A Eu substitutional on Ag (EuAg) in orthorhombic ScAgBaS3 [No. 62] (in the growth regime where the defect forms most readily) was studied in r2SCAN with HSE06 band edges (remark: further charges may be stable), where its ΔHf (EF = E_VBM + Eg/2) equals 2.96 eV. Within DD-RSH-CAM, a W substitutional on Ta (WTa) in rhombohedral Nb7TaLi8O24 [No. 146] is found to have a ZPL position for hole capture by a center of charge 0 of 4.66 eV, a Franck–Condon relaxation energy on hole trapping by the 0 charge state of 1.16 eV, a mean energy of the phonons coupled to hole capture by a centre of charge 0 of 90 meV, a lower bound on the Huang–Rhys factor S for hole capture in charge state 0 of 12.9, a classical hole capture barrier (q = 0) of 2.63 eV and a peak emission energy Eem for hole capture at charge 0 (if radiative) of 3.50 eV. Within r2SCAN+rVV10 with HSE06 band edges, Cs3Pr2PmS6 [C2/m] is found to have a Fermi-level limit for hole doping measured upward from the top of the valence band of 0.07 eV and an n-type pinning energy below the conduction band minimum of -0.89 eV. Within r2SCAN with HSE06 band edges, the O self-interstitial (O(i)) in cubic YLa3O6 [No. 206] (in the growth regime where the defect forms most readily) (remark: further charges may be stable) is found to have a defect formation energy ΔHD,q (q = 0, EF = EV) of 1.55 eV, a defect formation energy ΔHD,q (q = -1, EF = EV) of 3.28 eV and a defect formation energy ΔHD,q (q = -2, EF = EV) of 4.43 eV. Within HSE06, Tm on Cu's site in Cu2HfTe2S [C2/m] (site 4i at 0.05 0 0.14) (remark: 4f levels left out) is found to have a (+2/+1) defect level above the top of the valence band of 0.29 eV, a (+2/+1) defect level below the bottom of the conduction band of 0.11 eV, a (+1/0) defect level above the top of the valence band of 0.38 eV and a (+1/0) defect level below the bottom of the conduction band of 0.03 eV. Interstitial H in Cu6Zn3As4S12 [R3] was studied in HSE06, where its (+1/-1) defect level above the top of the valence band equals 0.69 eV and its (+1/-1) defect level below the bottom of the conduction band equals 0.94 eV. Ba on Bi's site in Ba3Bi2(PO4)4 [C2/c] was studied in r2SCAN with HSE06 band edges (remark: further charges may be stable), where its E_ZPL (electron capture, initial charge 0) equals 4.04 eV, its lattice relaxation energy for electron capture by the 0 charge state equals 1.38 eV, its mean phonon energy ħω for electron capture at q = 0 equals 68 meV, its lower bound on the HR factor for electron capture at charge 0 equals 20.1, its classical electron capture barrier ΔEb (initial charge 0) equals 1.28 eV and its emission maximum assuming radiative electron capture by a center of charge 0 equals 2.66 eV. Within HSE06, a defect pair of a C substitutional on As and a Se substitutional on As (CAs–SeAs) in zinc-blende GaAs is found to have a M_tot (q = 0) of 0 Bohr magnetons. Within r2SCAN with HSE06 band edges, an Y antisite on the Ta site (YTa) in M-TaYO4 [No. 15] (in the growth regime where the defect forms most readily) (remark: further charges may be stable) is found to have a ΔHf (EF = E_VBM + Eg/2) of 0.23 eV. Within r2SCAN, Cl migration by the interstitial mechanism in InGaAs2 (ordered zinc-blende, charge -1) (remark: The lowest form's or the saddle's largest moves, in the smaller cell and then in HSE06, add up to over 0.8 Å, so HSE06's value is less sure; not checked against measurements) is found to have a migration energy within the (0 0 1) plane of 0.49 eV. Within HSE06, orthorhombic MnBa2S3(1 0 1) [No. 62] (Ba termination above 2 S and BaS, from the bulk band edges) is found to have an IP of 3.7 eV. trigonal V2Zn2BaO8(0001) [No. 147] (O termination above Zn) was studied in r2SCAN, where its displacement of surface oxygen atoms away from the middle of the slab equals 0.00 angstrom.